{"formula": "amorphous InGaZnO4 generated with a cooling rate of 270 K/ps", "case": "O atom (neighbours Zn at 1.94 Å (which has 4 O), In at 2.05 Å (5 O), In at 2.06 Å (5 O)), pristine structure from quench run 2", "xc": "LAK ΔSCF on r2SCAN geometries", "remark": "not checked against measurements; a learned potential made the glass", "ΔEB(O 1s) with respect to the pristine-film O average [eV]": -0.80}
{"formula": "dehydrated a-SiO2 surface carrying free OH groups (1.4 per nm²) alongside strained, exposed Si atoms", "case": "O atom (bonded to 2 H, and to Si of the surface; donating an H bond to O) of intact adsorbed H2O, adsorbate coverage of 0.69 per nm²", "xc": "HSE06 ΔSCF on r2SCAN+rVV10 geometries", "remark": "not checked against measurements; one small patch, and a learned potential made the glass; the surface is metastable, as it has a lower form; at best metastable, as a reacted form is lower", "O 1s CLS relative to O coordinated to 2 H in an isolated H2O molecule [eV]": 1.78}